Simulation summary

| Formula | Case | Method | Remark | ¹⁷O quadrupolar coupling constant C_Q [MHz] |
|---|---|---|---|---|
| amorphous Ga2O3 | O atom (bonded to 3 Ga; 3.09 Å from the defect) at interstitial H (charge +1; as a hydroxyl; nearest metals Ga at 2.4 Å, Ga at 2.5 Å, Ga at 2.8 Å, Ga at 3.3 Å and Ga at 3.3 Å) | HSE06 on r²SCAN geometries | such values missed their lab check; a learned potential made the glass; includes a lasting rearrangement of the glass | 5.47 |